ωB97M-V//ωB97X-D3(BJ) predicts that electron-impact ion-pair formation from gas-phase N2O giving N⁺ and NO⁻ (parent molecule: nitrous oxide) (remark: not checked against measurements) has a thermochemical threshold Eth(0 K) of 19.29 eV.